Ga8Te3Se4S (P1), Bi substituting for Se (site 3 of 4), 1 in 8
functional: HSE06+D3(BJ)
remark: doubtful: it includes the strain energy of another functional's geometry
substitution energy E$_{sub}$: 2.37 eV

permingeatite (Cu$_{3}$SbSe$_{4}$), Ta substituting for Sb, substitution level 1/4
functional: PBEsol
substitution energy E$_{sub}$: -0.91 eV

monoclinic Sc$_{3}$Zr intermetallic (C2/m), Lu substituting for Sc (site 1 of 3), substitution level 1/24
functional: HSE06
substitution energy E$_{sub}$: 0.14 eV

1T-ZrTe2 (P-3m1), Ti substituting for Zr, 1 in 9
functional: HSE06+D3(BJ)
remark: doubtful: it includes the strain energy of another functional's geometry
substitution energy E$_{sub}$: 0.84 eV

cubic Cu$_{3}$AsS$_{4}$ (P$\bar{4}$3m), Be substituting for Cu, substitution level 1/12
functional: PET-OMat-S (machine-learned potential)
substitution energy E$_{sub}$: -1.17 eV

monoclinic KB$_{3}$H$_{8}$ (potassium octahydrotriborate) (P2$_{1}$/m), Ga substituting for B (4-fold site), substitution level 1/12
functional: PBEsol
substitution energy E$_{sub}$: 1.02 eV

Cu2HgSiSe2Te2 (Fmm2), Sb substituting for Hg, 1 in 4
functional: r2SCAN+SOC
remark: doubtful: it includes the strain energy of another functional's geometry
substitution energy E$_{sub}$: 1.28 eV

tetragonal BaZrO$_{3}$ (BZO) (I4/mcm), Ir substituting for Zr, substitution level 1/6
functional: HSE06
remark: doubtful: it includes the strain energy of another functional's geometry
substitution energy E$_{sub}$: 9.10 eV

hexagonal NbIrZn intermetallic (P$\bar{6}$2m), Ga substituting for Zn, substitution level 1/9
functional: r2SCAN
substitution energy E$_{sub}$: -0.70 eV

orthorhombic SrHgPb intermetallic (Cmc2$_{1}$), La substituting for Sr, substitution level 1/8
functional: r2SCAN+SOC
remark: doubtful: it includes the strain energy of another functional's geometry
substitution energy E$_{sub}$: 0.13 eV

monoclinic Mg$_{2}$Cd$_{3}$S$_{3}$Te$_{2}$ (Cm), Bi substituting for S (site 2 of 3), substitution level 1/9
functional: TM
remark: doubtful: it includes the strain energy of another functional's geometry
substitution energy E$_{sub}$: 2.71 eV

hexagonal Sc$_{4}$InC$_{2}$S (P$\bar{6}$m2), Zn substituting for In, substitution level 1/4
functional: LDA
remark: doubtful: it includes the strain energy of another functional's geometry
substitution energy E$_{sub}$: 1.04 eV

tetragonal rubidium copper fluoride (Rb$_{2}$CuF$_{5}$) (P4/mmm), Cl substituting for F (5-fold site), substitution level 1/20
functional: r2SCAN+D4
substitution energy E$_{sub}$: 2.26 eV

stannite Cu2ZnGeSe4 (I-42m), Ru substituting for Cu, 1 in 8
functional: r2SCAN
substitution energy E$_{sub}$: 2.01 eV

YHBrI (P-6m2), Hf substituting for Y (site 2 of 2), 1 in 8
functional: PET-OMat-S+D3(BJ) (machine-learned potential)
substitution energy E$_{sub}$: 2.14 eV

tetragonal AuCu$_{2}$Zn intermetallic (I4/mmm), Pd substituting for Au, substitution level 1/8
functional: PET-OMat-S (machine-learned potential)
substitution energy E$_{sub}$: -0.39 eV

LaYNi4Sn2 (P-6m2), Cu substituting for Ni (next to 1 La, 4 Ni, 3 Sn and 3 Y), 1 in 16
functional: BEEF-vdW
remark: doubtful: it includes the strain energy of another functional's geometry
substitution energy E$_{sub}$: 0.22 eV

hexagonal iron boride (Fe$_{7}$B$_{3}$) (P6$_{3}$mc), P substituting for B, substitution level 1/12
functional: r2SCAN
remark: doubtful: it includes the strain energy of another functional's geometry
substitution energy E$_{sub}$: -0.06 eV

rhombohedral magnesium nickel iridium oxide (MgNi$_{2}$IrO$_{6}$) (R3), Pt substituting for Ni (site 1 of 2), substitution level 1/8
functional: r2SCAN
remark: doubtful: the cells may be in different spin or electronic states, so their differences needn't come from the stated change
substitution energy E$_{sub}$: 2.33 eV

ZrPd2Sb (P63/mmc), Ge substituting for Sb, 1 in 8
functional: HSE06
substitution energy E$_{sub}$: 0.17 eV

monoclinic GaAl$_{6}$P$_{3}$As$_{4}$ (C2/m), Zn substituting for Al (next to 5 As and 1 P), substitution level 1/18
functional: r2SCAN
remark: doubtful: it includes the strain energy of another functional's geometry
substitution energy E$_{sub}$: 0.69 eV

tetragonal Ta$_{2}$Si (ditantalum silicide) (I4/mcm), Sn substituting for Si, substitution level 1/8
functional: r2SCAN+SOC
substitution energy E$_{sub}$: 3.13 eV

orthorhombic Cd$_{6}$STe$_{5}$ (C222), Sb substituting for Te (site 1 of 3), substitution level 1/20
functional: PBEsol
remark: doubtful
substitution energy E$_{sub}$: 1.60 eV

trigonal strontium hafnium iron oxide (Sr$_{3}$HfFe$_{2}$O$_{9}$) (P$\bar{3}$m1), Ru substituting for Fe, substitution level 1/6
functional: HSE06
remark: doubtful: it includes the strain energy of another functional's geometry
substitution energy E$_{sub}$: -0.81 eV

delafossite LaCuO$_{2}$ (R$\bar{3}$m), P substituting for Cu, substitution level 1/8
functional: mBEEF
remark: doubtful: it includes the strain energy of another functional's geometry
substitution energy E$_{sub}$: -0.32 eV

hexagonal molybdenum vanadium telluride (Mo$_{3}$VTe$_{8}$) (P$\bar{6}$m2), Sb substituting for Te (site 3 of 4), substitution level 1/24
functional: r2SCAN
remark: doubtful: it includes the strain energy of another functional's geometry
substitution energy E$_{sub}$: 1.22 eV

hexagonal potassium hafnium hydride (K$_{2}$HfH$_{6}$) (P$\bar{6}$2m), Rb substituting for K, substitution level 1/12
functional: PET-OMAD-S (machine-learned potential)
substitution energy E$_{sub}$: 0.18 eV

GeSi4O10 (Cm), F substituting for O (site 3 of 7), 1 in 20
functional: HSE06
substitution energy E$_{sub}$: 3.26 eV

TiCo2NiSi5 (P3m1), Nb substituting for Ti, 1 in 4
functional: HSE06
remark: doubtful: it includes the strain energy of another functional's geometry
substitution energy E$_{sub}$: 0.48 eV

tetragonal palladium germanide (Pd$_{2}$Ge) (I4/mmm), Ga substituting for Ge, substitution level 1/8
functional: r2SCAN+SOC
remark: doubtful: it includes the strain energy of another functional's geometry
substitution energy E$_{sub}$: -0.27 eV

monoclinic Mg$_{3}$Zn$_{5}$Se$_{4}$Te$_{4}$ (Pm), Li substituting for Zn (site 1 of 5), substitution level 1/10
functional: MACE-MPA-0 (machine-learned potential)
substitution energy E$_{sub}$: -0.46 eV

orthorhombic HfRhAl intermetallic (Pnma), Sn substituting for Al, substitution level 1/8
functional: HSE06
substitution energy E$_{sub}$: 0.74 eV